Calculated properties

compound; case; method; remark; C_Q(¹⁷O) [MHz]
amorphous InGaZnO4; "O atom (bonded to 1 In, 1 Ga and 2 Zn; 2.80 Å from the defect) at an O vacancy holding one H (charge -1; as H on metal; the missing O was bonded to 2 In and 1 Zn; nearest metals In at 2.0 Å, In at 2.1 Å, Zn at 2.4 Å, Ga at 2.8 Å and Ga at 2.9 Å)"; HSE06 on r²SCAN geometries; "such values missed their lab check; a learned potential made the glass; metals trap two of the electrons, and in HSE06 such forms are almost never as stable as charge +1"; 2.87